Computed values

## ThNa₂K₂S₄ [C2/m]
r2SCAN results
total (electronic + ionic) dielectric constant: 7.9

## Zr₃S₄Te₂ [P3̄m1], biaxially strained by +1% in the (0001) plane
rVV10 results
DOS near E_F (about ±0.2 eV): 0.270 states/eV per atom
energy difference ΔE with respect to the unstrained lattice: 1.808 meV/atom
direction-averaged in-plane stress σ_ip (positive for tension): 1.182 GPa

## YAgTe2 [P212121]
HSE06 results
calculated electronic band gap: 1.31 eV

## Ti₂ZrScSb₂ [I4mm]
PBEsol results
V/N: 20.1 A^3/atom

## Cs2Sn2PSb [P3m1]
MS2 results
reciprocal of the direction-averaged inverse hole effective mass: 0.423 m₀

## Nb3CuAu2Zn6 [Cmmm]
PBEsol results
remark: without LO-TO splitting
highest-frequency Γ mode without LO–TO splitting: 237 cm^-1

## AlPtCoMn [F4̄3m]
PBEsol+SOC results
DOS near E_F (about ±0.2 eV): 0.255 states/eV per atom
highest spin moment of any atom: 3.376 μB
maximum absolute m_orb over all atomic sites: 0.042 μB

## In₃As₂ [P3̄m1]
SOGGA11 results
V/N: 25.9 A^3/atom